{"formula": "BaF6NaY", "sg": "No. 174", "xc": "DFT (r2SCAN)", "ΔHf [eV/atom]": -4.03}
{"formula": "Ru4SiTaTi2", "sg": "No. 123", "xc": "DFT (r2SCAN)", "cell volume per atom [A^3/atom]": 14.2}
{"formula": "GeLiP", "sg": "No. 166", "xc": "rev-vdW-DF2", "theoretical band-gap energy [eV]": 0.00}
{"formula": "NaO5V4", "sg": "No. 8", "xc": "r2SCAN+U", "mass per unit volume [g/cm3]": 4.92, "formation energy with respect to competing phases [meV/atom]": 48, "DOS at the Fermi level [per eV per atom]": 0.17}
{"formula": "IrOsTaZr", "sg": "No. 63", "xc": "DFT-PBE", "mass per unit volume [g/cm3]": 15.50, "formation energy with respect to competing phases [meV/atom]": -32, "atomisation energy per atom [eV/atom]": 8.13, "DOS at the Fermi level [per eV per atom]": 0.30}
{"formula": "α-yttrium disilicate", "sg": "No. 2", "xc": "hybrid DFT (HSE06)", "theoretical band-gap energy [eV]": 6.54}
{"formula": "TlCu3Ga4O12", "sg": "C2/m", "xc": "DFT (r2SCAN)", "cell volume per atom [A^3/atom]": 11.5}
{"formula": "Ag2F11Ho3", "sg": "No. 6", "xc": "DFT (r2SCAN)", "ΔHf [eV/atom]": -3.64}
{"formula": "AlOCl", "sg": "Pmmn", "xc": "HSE06+D3", "remark": "without LO-TO splitting", "highest phonon wavenumber at q = 0 (without LO–TO splitting) [cm^-1]": 832}
{"formula": "AuBa2LiSb2", "sg": "No. 59", "xc": "hybrid DFT (HSE06)", "theoretical band-gap energy [eV]": 0.70}
{"formula": "As4Cd3La2", "sg": "No. 156", "xc": "DFT (r2SCAN)", "ΔHf [eV/atom]": -0.94}
{"formula": "Ca4Fe2Ti2O11", "sg": "Cc", "xc": "DFT (r2SCAN)", "ΔHf [eV/atom]": -2.95}